TlSe-type In$_{0.5}$Ga$_{0.5}$Te was studied in r2SCAN+rVV10, where its 400–700 nm absorption cross section per volume of a sphere in water in the small-particle limit equals 6.1 μm²/μm³ and its 700–1350 nm absorption cross section per volume of a sphere in water in the small-particle limit equals 1.0 μm²/μm³. Within r²SCAN, Ag$_2$F$_8$SrZn (P$\bar{1}$, triclinic) is found to have an EFG V$_{zz}$ (Zn) of 4.17 ×10²¹ V/m², a Zn quadrupolar asymmetry parameter η$_Q$ of 0.86, an unsigned quadrupole coupling constant (QCC) of Zn of 12.3 MHz and a maximum zinc nuclear quadrupole resonance (NQR) frequency of 3.33 MHz. Pt$_3$Sr$_3$Zn$_2$ (Cmcm, orthorhombic) was studied in r²SCAN, where its mean Bader charge on strontium atoms equals 1.34 e, its mean Bader charge on platinum atoms equals -1.44 e and its mean Bader charge on zinc atoms equals 0.15 e. CaGe$_4$Rh$_4$Y (P4/mmm, tetragonal) was studied in r²SCAN, where its interband ε$_2$ at 3 eV equals 11 and its interband ε$_2$ at 5 eV equals 7.0. Cu$_2$GdLaO$_4$ (P$\bar{3}$m1, trigonal) was studied in r2SCAN shifted to the HSE06 gap, where its refractive index for 589 nm light polarised normal to the c axis equals 2.20 and its index of refraction along c at a wavelength of 589 nm equals 2.05. Ga$_3$PtY$_2$ (Fmmm, orthorhombic) was studied in r²SCAN, where its mean Bader atomic volume of yttrium equals 15.5 Å³, its mean Bader atomic volume of platinum equals 27.8 Å³ and its mean Bader atomic volume of gallium equals 20.8 Å³. Cl$_6$NaNpRb (P$\bar{3}$1c, trigonal) was studied in r2SCAN+U, where its spontaneous magnetization equals 0.11 T. Ba$_2$EuO$_6$Pu (P2$_1$/c, monoclinic) was studied in r2SCAN+U, where its maximum spin moment within an atomic sphere equals 5.94 μB and its total energy of the lowest non-AM ordering minus that of the lowest AM ordering equals -4.0 meV per magnetic atom. AgPO3 (P21/c) was studied in r²SCAN, where its shear elastic modulus equals 14.7 GPa, its Young's modulus E equals 36.7 GPa, its Poisson's ratio ν equals 0.25, its density equals 4.69 g cm⁻³, its hydrostatic bulk modulus equals 23.4 GPa and its universal elastic anisotropy index equals 1.6. double perovskite Ca$_2$CrO$_6$Sb was studied in r2SCAN+U, where its stiffness coefficient c$_{11}$ equals 289 GPa, its stiffness coefficient c$_{12}$ equals 130 GPa, its stiffness coefficient c$_{13}$ equals 106 GPa, its stiffness coefficient c$_{22}$ equals 304 GPa, its stiffness coefficient c$_{23}$ equals 102 GPa and its stiffness coefficient c$_{33}$ equals 321 GPa. Within r2SCAN shifted to the HSE06 gap, BiGaHf$_2$Pt$_2$ (I$\bar{4}$2d, tetragonal) is found to have a computed E$_{onset}$ − E$_g$ of 0.41 eV, an energy at which direct absorption first reaches 10 per micrometre of 1.69 eV, an α at 589 nm (direct transitions only) of 19 per μm and a photovoltaic efficiency limit of a 0.5 μm film from direct optical transitions of 21.4 %. CoAu2Zn5 (I4/mmm) was studied in r²SCAN, where its mean Bader atomic volume of cobalt equals 13.1 Å³, its mean Bader atomic volume of gold equals 19.7 Å³ and its mean Bader atomic volume of zinc equals 12.4 Å³. Within r2SCAN+U, HfMnO$_6$Ti (P4$_2$nm, tetragonal) is found to have a mean Bader charge on manganese atoms of 2.07 e, a mean Bader charge on hafnium atoms of 2.74 e, a mean Bader charge on titanium atoms of 2.42 e and a mean Bader charge on oxygen atoms of -1.20 e. Au$_3$Ba$_2$In$_4$Pt (P$\bar{4}$m2, tetragonal) was studied in r²SCAN, where its 400–700 nm absorption cross section per volume of a sphere in water in the small-particle limit equals 27 μm²/μm³ and its 700–1350 nm absorption cross section per volume of a sphere in water in the small-particle limit equals 4.6 μm²/μm³. Within r²SCAN, Al$_2$Co$_9$V (P4/mmm, tetragonal) is found to have an interband ε$_2$ at 0.5 eV of 55, an interband ε$_2$ at 0.75 eV of 61, an interband ε$_2$ at 1 eV of 53, an interband ε$_2$ at 1.25 eV of 52, an interband ε$_2$ at 1.5 eV of 40 and an interband ε$_2$ at 2 eV of 24. Within r²SCAN, Mg$_2$Pd$_8$Ti (C2/m, monoclinic) is found to have an electronic density of states at the Fermi level N(E$_F$) of 0.53 per eV per atom.